monoclinic AgAlSeSO8 (C2/m, monoclinic), ordered C2/m structure with 0% unlike-atom pairs / MACE-MPA-0+D3(BJ) (machine-learned potential) (remark: doubtful: it relaxed to a cell whose proportions differ from the given one's by over 8%) / volume: 12.9 Å³/atom
orthorhombic MgHf2O5 (Cmcm, orthorhombic) / DFT (PBEsol) / volume: 13.1 Å³/atom